| Formula | Symmetry | System | Theory | Remark | Result |
|---|---|---|---|---|---|
| KInIBr2 | P1 | - | PBEsol | doubtful | electron effective mass 0.34 m_e |
| WN₂ | P6₄22, No. 181 | (101̄1) face, 7.9 Å film | HSE06 | doubtful: it includes the strain energy of another functional's geometry | surface energy 1.63 J/m2 |
| CsAgZrF6 | P312 | neutral Ar interstitial, 27-atom cell | r²SCAN | - | largest shift of a host atom 0.136 Å |
| UCuBi₂ | P4/nmm, No. 129 | (1 0 0) face, 9.0 Å film | LDA | not the ground state | magnetic moment 0.59 μB/atom |